At the r2SCAN+rVV10, averaged at 300 K level, Cl₂IIn₃ (space group C2/m) shows an average hole effective mass of 0.40 m₀.

At the DFT (r2SCAN) level, GaGe₂KO₆ (space group C222₁) shows a net spin moment of 0.0 μB per atom.

At the r2SCAN, of the electrons alone, at long wavelengths level, BF₆K₂Li (space group Fm3̄m) shows a real part of the refractive index of 1.466 and a linear birefringence of 0.000.

According to r2SCAN+rVV10, AcBa₂ClN₂ (space group P3̄m1) has a net spin moment of 0.0 μB per atom.

At the r2SCAN, from the Fermi surface level, AsNbV (space group Pnma) shows a mean plasma frequency of 3.75 eV.

According to Boltzmann equation in PET-MAD, on a structure that the potential relaxed and DFT didn't, R-Nb₂O₅ (temperature: 300) has a MLIP-BTE fraction of phonon thermal conductivity arising from intermode tunneling at 300 K of 5 %, a four-phonon scattering fraction for heat-carrying phonons at 300 K (BTE, MLIP) of 10 % and a mean free path above which phonons carry half of the heat at 300 K (Boltzmann transport, machine-learned potential) of 17.3 nm.

According to DFT (r2SCAN), CeGaNi (space group P6̄2m) has a heat of formation of -0.6 eV per atom.

At the r2SCAN with independent particles and HSE06's gap, at 589 nm level, antiferroelectric NaCN (space group Pmmn) (gap: HSE06, wavelength: 589, thickness: 500) shows a n at 589 nm of 1.55 and a 589 nm birefringence of 0.243. In the lab, NaCN (Fm-3m) shows a refractive index of 1.452 (at 589 nm, 298 K).